Q: What does DFT-PBE give for C54 titanium disilicide(001) (10.6 Å slab)?
A: The N(E) within ~0.2 eV of EF is 0.557 states/eV per atom.

Task: estimate the PBE+D3(BJ) result for an ultrathin sheet of monoclinic Se₄TaW (space group C2/m) (1 layer thick).
Answer: N(E) within ~0.2 eV of EF 0.566 states/eV per atom

Task: estimate the DFT-PBE result for rhombohedral GeSi₂Sn (space group R3m) (remark: doubtful).
Answer: N(E) within ~0.2 eV of EF 0.055 states/eV per atom

Task: estimate the DFT (LDA) result for an ultrathin sheet of monoclinic MoTe₂ (molybdenum ditelluride) (space group P2₁/m) (2L).
Answer: N(E) within ~0.2 eV of EF 0.305 states/eV per atom

Task: estimate the DFT (r2SCAN) result for orthorhombic AsNb₂P(010) (space group Imm2) (5.1 Å slab).
Answer: N(E) within ~0.2 eV of EF 0.781 states/eV per atom

Task: estimate the DFT (r2SCAN) result for trigonal HfN₃TiZr(11-20) (space group P3m1) (4.7 Å slab).
Answer: N(E) within ~0.2 eV of EF 0.575 states/eV per atom

Q: What does RPBE give for the (010) surface of TaW (space group Cmmm) (9.3 Å film)?
A: The N(E) within ~0.2 eV of EF is 0.817 states/eV per atom.

Q: What does vdW-DF-cx give for a thin film exposing the (0001) face of Ru (ruthenium) (approximately 8 Å thick, with Co on the outermost Ru sites)?
A: The N(E) within ~0.2 eV of EF is 1.360 states/eV per atom, the spin polarization near EF is -34.69 % and the largest single-site spin moment (m_max) is 1.545 μ_B.

Task: estimate the DFT-PBE result for hexagonal N₂NbTi(11-20) (space group P-6m2) (8.9 Å slab).
Answer: N(E) within ~0.2 eV of EF 0.665 states/eV per atom

Task: estimate the DFT (r2SCAN) result for the (110) surface of Li2GaPTe (space group P4/mmm) (10.2 Å film).
Answer: N(E) within ~0.2 eV of EF 0.224 states/eV per atom

Q: What does DFT-PBEsol give for tetragonal AlCoRu(100) (space group I4mm) (5.7 Å slab) (remark: doubtful)?
A: The N(E) within ~0.2 eV of EF is 1.236 states/eV per atom.

Task: estimate the DFT-PBEsol result for a (001) slab of orthorhombic FeB (iron monoboride) (space group Pnma) (5.9 Å slab).
Answer: N(E) within ~0.2 eV of EF 0.605 states/eV per atom, spin polarization near EF -51.62 % and largest single-site spin moment (m_max) 1.899 μ_B